A Zn atom (bonded to 4 O at 1.92 to 2.02 Å) in amorphous InGaZnO4 (defect-free, quenched sample 8) was studied in LAK on r²SCAN geometries (remark: such values missed their lab check; a learned potential made the glass), where its nuclear quadrupole coupling constant C_Q of ⁶⁷Zn equals 19.2 MHz.